{"compound": "amorphous InGaZnO4 cooled from the melt at 270 K/ps", "system": "O atom (bonded to 2 Ga and 1 Zn; 3.58 Å from the defect) at interstitial H (charge +1; as a hydroxyl; nearest metals Ga at 2.4 Å, Zn at 2.6 Å, Ga at 2.6 Å, In at 2.7 Å and In at 2.7 Å)", "method": "LAK on r²SCAN geometries", "remark": "such values missed their lab check; a learned potential made the glass", "oxygen-17 quadrupolar coupling C_Q [MHz]": 5.11}
{"compound": "dehydrated amorphous SiO2 with strained, exposed Si sites and 1.4 free OH/nm²", "system": "P atom (in C4H10O3P; bonded to 3 O and C) of reacted BuPO3H2 (split into C4H10O3P (on Si) and H (on O)), surface concentration Γ = 0.69 nm⁻²", "method": "HSE06 ΔSCF on r²SCAN+rVV10 geometries", "remark": "not checked against measurements; one small patch, and a learned potential made the glass; the surface is metastable, as it has a lower form; other products may be lower", "core-level P 2p3/2 binding-energy shift (relative to P bonded to 3 O and C in gaseous BuPO3H2) [eV]": 0.40}
{"compound": "CoSi2", "space_group": "Fm-3m, cubic", "system": "fluorite structure, uniaxial tension along [100], all other stress components relaxed", "method": "r2SCAN", "remark": "run without spin, though a magnetic state lies lower at the highest stress; past the first instability in r2SCAN", "volume change at 60% tensile strain [%]": 29.3, "volume change at 62.5% tensile strain [%]": 31.0, "volume change at 65% tensile strain [%]": 32.6}
{"compound": "Cu2O(100) surface bearing 5.6 bridging OH groups per nm², representing the native oxide of copper", "system": "inhibitor layer of trimethoxy(propyl)silane (bound by Si(nPr)(OMe)3 + H* → SiC5H13O2* + CH4O), supercell area of 1.43 nm²", "method": "optB88-vdW//r²SCAN+rVV10", "remark": "r2SCAN+rVV10 missed its lab check on layers' densities and losses; this layer may not form", "differential reaction energy per molecule between coverages of 0 and 0.7 nm⁻² [eV]": -0.93, "differential reaction energy per molecule between coverages of 0.7 and 1.4 nm⁻² [eV]": -1.13, "differential reaction energy per molecule between coverages of 1.4 and 2.1 nm⁻² [eV]": -0.68, "differential reaction energy per molecule between coverages of 2.1 and 2.8 nm⁻² [eV]": -0.09}
{"compound": "H interstitial near the GeO2–Ge(001) interface", "system": "interface 1, 6.3 Å deep in Ge, 2 bonded Ge neighbours when charged +1, 1 when charged -1", "method": "HSE06", "remark": "one site in one model; its depth differs with its charge; this method missed its lab check", "effective electron correlation energy, U_eff, of the defect in charge state 0 [eV]": -0.38}
{"compound": "amorphous In-Ga-Zn oxide (In:Ga:Zn = 4:2:3)", "system": "O atom (bonded to 3 In and 1 Ga at 1.86 to 2.40 Å), defect-free, quenched sample 2", "method": "r²SCAN with semicore states", "remark": "such values missed their lab check; a learned potential made the glass", "oxygen-17 quadrupolar coupling C_Q [MHz]": 2.78}
{"compound": "NTa", "space_group": "P-6m2, hexagonal", "system": "WC structure, uniaxial tensile stress along [2-1-10] superimposed on a constant 2 GPa hydrostatic tension, stress and strain measured from the hydrostatically prestressed state", "method": "r2SCAN", "length of the most stretched Ta–N bond at 12.5% tensile strain [Å]": 2.330, "length of the most stretched Ta–N bond at 15% tensile strain [Å]": 2.352, "length of the most stretched Ta–N bond at 17.5% tensile strain [Å]": 2.373, "length of the most stretched Ta–N bond at 20% tensile strain [Å]": 2.395, "length of the most stretched Ta–N bond at 22.5% tensile strain [Å]": 2.417, "length of the most stretched Ta–N bond at 25% tensile strain [Å]": 2.435}
{"compound": "the Al-terminated θ-CuAl2(110) / 11.5 N atoms per nm² / Al2-terminated θ-CuAl2(110) junction", "system": "listed from the bottom up, close-packed rows parallel", "method": "r2SCAN", "remark": "an idealized interface", "average Bader charge of N atoms in the interlayer [e]": -2.47, "shortest N-Al contact [Å]": 1.88, "shortest N-Cu contact [Å]": 2.02}